| Crystal | Space group | System | Theory | Remark | Substitution energy [eV] |
|---|---|---|---|---|---|
| CdInAlO4 | R3m | Ge-for-Al substitution (GeAl), 1 of 4 replaced | PBE | - | 3.99 |
| Al4P3As | R3m | Ge-for-Al substitution (GeAl) (site 3 of 4), 1 of 16 replaced | SevenNet-l3i5 (machine-learned potential) | - | 1.35 |
| α-HgS | - | Cl-for-S substitution (ClS), 1 of 12 replaced | PET-OMat-S+D3(BJ) (machine-learned potential) | - | -0.39 |
| NaCdP | P63mc | In-for-Cd substitution (InCd), 1 of 8 replaced | MACE-MPA-0 (machine-learned potential) | - | 0.18 |
| InGaSb2 | P3m1 | Cd substituting for In, 1 in 9 | LDA | - | 0.43 |
| Sn4S5Se3 | R3m | Al substituting for Sn (next to 3 S and 3 Se), 1 in 8 | MACE-MPA-0 (machine-learned potential) | - | -0.86 |
| Mg3S2Se | P3m1 | Te-for-S substitution (TeS) (site 2 of 2), 1 of 8 replaced | LDA | - | 1.59 |
| MgSc2S4 | I41/amd | Ti-for-Sc substitution (TiSc), 1 of 8 replaced | PBEsol | - | 1.71 |
| MgSiO3 | Imm2 | Ge substituting for Si (site 1 of 2), 1 in 6 | MACE-MPA-0+D3(BJ) (machine-learned potential) | - | 3.02 |
| Al2PAs | P-4m2 | Zn-for-Al substitution (ZnAl) (next to 4 P), 1 of 16 replaced | LDA | doubtful: it includes the strain energy of another functional's geometry | 1.54 |
| InAlN2 | Cm | O-for-N substitution (ON) (next to 3 Al and 1 In), 1 in every 16, with +1% equibiaxial strain parallel to (10-10) in the ordered crystal's frame | PBEsol+D3 | doubtful: it includes the strain energy of another functional's geometry | -1.08 |
| Ga3AlAs4 | I222 | Sn-for-Al substitution (SnAl), 1-in-4 doping, with +0.5% equibiaxial strain parallel to (100) | PBEsol | - | 1.42 |
| Ti2NbN3 | I4/mmm | Sn substituting for Nb, 1 in 5 | SevenNet-l3i5 (machine-learned potential) | - | 4.78 |
| LaCoCuSi2 | I-4m2 | Ni substituting for Co, 1 in 5 | PBEsol | - | -0.45 |
| CdHg2Te3 | P3m1 | Bi-for-Te substitution (BiTe) (next to 1 Cd and 3 Hg), 1 of 12 replaced | r2SCAN | - | 1.35 |
| W2Mo2SSe7 | P3m1 | Bi-for-W substitution (BiW) (site 2 of 2), 1 of 6 replaced | PBE+D3(BJ) | - | 4.71 |
| Pt5CdAs | P4/mmm | P-for-As substitution (PAs), 1 of 4 replaced | PET-OMAD-S (machine-learned potential) | - | -0.86 |
| Pt2S2SeTe | Pm | I-for-Se substitution (ISe), 1 of 4 replaced | rVV10 | doubtful: it includes the strain energy of another functional's geometry | 0.52 |
| GeSb2Te4 | R3m | Al-for-Ge substitution (AlGe), 1 of 4 replaced | LDA | - | -0.38 |
| Mg2SnSiN4 | I-4 | Sb-for-Si substitution (SbSi), 1 of 4 replaced | PBEsol | doubtful: it includes the strain energy of another functional's geometry | 5.26 |
| 2H-WSe2 | P63/mmc | Cl-for-Se substitution (ClSe), 1 of 16 replaced | LDA | doubtful: it includes the strain energy of another functional's geometry | 0.76 |
| HfNbCN | R3m | Ti-for-Nb substitution (TiNb), 1 of 7 replaced | PBE | - | -0.86 |
| Ga3AlN4 | P3m1 | Ge-for-Al substitution (GeAl), 1 of 4 replaced | rSCAN | doubtful: it includes the strain energy of another functional's geometry | 4.85 |
| Ga4P3As | Amm2 | Ge-for-Ga substitution (GeGa) (next to 2 As and 2 P), 1 of 16 replaced | PBE+D3(BJ) | doubtful: it includes the strain energy of another functional's geometry | 1.51 |
| In2GaAl2N5 | R3m | O substituting for N (next to 3 Ga and 1 In), 1 in 15 | MACE-MPA-0 (machine-learned potential) | - | -2.31 |
| Al2Cu | P-3m1 | Fe-for-Cu substitution (FeCu), 1 of 9 replaced | PBEsol | - | 0.15 |
| GaAlN2 | P3m1 | Zn-for-Al substitution (ZnAl) (site 2 of 2), 1 of 8 replaced | PET-MAD-S 1.6 (machine-learned potential) | - | 4.05 |
| GeSi7 | R3m | Co-for-Si substitution (CoSi) (site 7 of 7), 1 of 28 replaced | MACE-MPA-0 (machine-learned potential) | - | 1.18 |
| Sn2GeSi5 | Cm | P substituting for Si (site 8 of 10), 1 in 30 | LDA | doubtful | 0.30 |
| TaNb4N5 | P-6m2 | C-for-N substitution (CN) (site 1 of 3), 1 of 20 replaced | PBEsol | - | 1.92 |
| AgCuAl6 | Pmmm | Pd substituting for Cu, 1 in 4 | SCAN | doubtful: it includes the strain energy of another functional's geometry | -1.44 |
| InGaAsSb | P3m1 | Si substituting for Ga, 1 in 9 | PBE | - | 1.22 |